perovskite modification of PbTiO3, (111)-oriented film, 0% biaxial strain, Cm, apc ≤ bpc ≤ cpc, single-domain, 0 K, clamped by PBEsol (remark: the same calculation in r2SCAN+rVV10 missed its lab check; the cell is polar, so this may be a frozen ferroelectric's response) => out-of-plane εr between E = −1 and +1 MV/cm 208, induced out-of-plane polarisation at a field of 1 MV/cm, in the stiffer sense 13.68 μC/cm², energy-storage density W at 1 MV/cm normal to the film in the stiffer sense 6.03 J/cm³
Fe_2/ZrN(100) (clean surface), lowest-lying isomer found, unreacted with the support by RPBE (remark: the same calculation in r2SCAN+rVV10 missed its lab check) => per-atom dissociation energy of the supported cluster into isolated adatoms 0.33 eV, E_detach (one atom to an isolated adatom) 0.67 eV, energy per metal atom referenced to the bulk phase of the metal 1.59 eV, E_bind per atom, free-atom reference (positive = stable) 2.68 eV
amorphous HfO2 on amorphous InGaZn4O7, added F atom (bonded to 3 Hf at 2.17 to 2.37 Å; 1.8 Å into the amorphous HfO2 from the interface) at an O vacancy with added F (charge +1; 1.8 Å into the amorphous HfO2 from the interface) in a stack by HSE06 (remark: one small model of the interface) => IAO partial charge on F in the ground state -0.48 e
amorphous In-Ga-Zn oxide (In:Ga:Zn = 1:1:2), O atom (bonded to 1 In, 2 Ga and 1 Zn; 3.09 Å from the defect) at interstitial H (charge -1; as H on metal; nearest metals Ga at 1.7 Å, Zn at 2.2 Å, In at 2.2 Å, Zn at 2.8 Å and In at 3.1 Å) by LAK on r²SCAN geometries (remark: such values missed their lab check; a learned potential made the glass; usually not the lowest form at this charge) => ¹⁷O quadrupolar coupling constant C_Q 1.20 MHz
bare Ru(0001), band of the Ru-S stretch of S bonded to C and three Ru (the lower in wavenumber of 2 such; one mode per cell) at the reacting site after the step EtSH → SEt* + H* (EtSH dissociates at a bond to H), 1.0 nm² cell by PBEsol (remark: not checked against measurements; the product may have lower forms) => surface-normal component of the infrared intensity per cell 0.1 km/mol
product complex for the gas-phase ligand-exchange reaction Ti(CH3)3Cl + Al(CH3)3 → Ti(CH3)4 + Al(CH3)2Cl, spin multiplicity 1 by ωB97X-D3(BJ) => S_rel (298 K, 1 bar, separated reactants as zero) -191.8 J/(mol K), Σq_Hirshfeld (atoms of reactant 1) 0.05 e
the reaction MoOF4* → MoF4* + O* on Mo(110) precovered with 14.3 Zn per nm², 1.12 nm² cell by optB88-vdW//rev-vdW-DF2 (remark: the same calculation in rev-vdW-DF2 missed its lab check on clean surfaces' barriers; DFT didn't follow the whole path) => activation energy from the adsorbed reactant 1.65 eV, apparent activation energy relative to the gas-phase reactant 0.25 eV
P21/c monoclinic phase of ZrO2 with Al dopants on 3.12% of cation sites and V co-dopants on 3.12%, stress-free, Zr30AlVO64 SQS supercell, one configuration by LDA (remark: not checked against measurements) => min(apc, bpc, cpc) 5.068 Å, length of the middle pseudocubic axis 5.139 Å, length of the longest pseudocubic cell edge 5.249 Å
a-In-Ga-O (In:Ga = 1:1) containing an O_i defect, site hosting a peroxide anion at net defect charge 0, cation–O distances 1.91 Å (Ga) and 2.38 Å (In) for one atom, 2.12 and 2.13 Å (both In) for the other, electron chemical potential at the CBM, ½O2 reference state by DD-PBE0 (remark: a learned potential made the glass; not checked against measurements, and a related check on crystals missed; one site in one model) => energy of formation for charge state 0 1.01 eV, energy of formation for charge state -2 -1.18 eV
non-crystalline In-Ga oxide of metal composition In:Ga = 3:1, 54 In atoms, melt-quench model no. 5, without defects by r2SCAN (remark: not checked against measurements; a learned potential made the glass) => initial-state σ(ΔEB) of In 1s across atoms 0.26 eV, lowest initial-state In 1s core-level shift (CLS) with respect to the mean binding energy -0.70 eV, largest positive deviation of the initial-state In 1s core-electron binding energy (CEBE) from its mean over the atoms 0.55 eV
quartz (silica) (space group P3_221), complex of Li in an interstitial position and Zr replacing Si, charge 0, spin 1/2, about C2 symmetry, nucleus: Si with 4 O at 1.59 to 1.62 Å, 3.2 Å from the atom with the most spin, mean of 2 alike by HSE06 => spin density integrated over the atom's Voronoi cell 0.003 electrons
bare Si(111) reconstructed 2×2 with adatoms and rest atoms, Si atom (bonded to 3 C and N) of intact adsorbed SiMe3(NMe2), 0.65 nm⁻² coverage by r²SCAN ΔSCF on r²SCAN+rVV10 geometries (remark: not checked against measurements; the real surface's full reconstruction is left out) => Si 2p3/2 core-level shift relative to Si bonded to N and 3 C in gas-phase SiMe3(NMe2) 0.99 eV, initial-state contribution to the Si 2p3/2 core-level shift relative to Si bonded to N and 3 C in gaseous SiMe3(NMe2) 2.36 eV, core-hole screening (final-state) term of the Si 2p3/2 shift relative to Si bonded to N and 3 C in gaseous (CH3)3SiN(CH3)2 -1.37 eV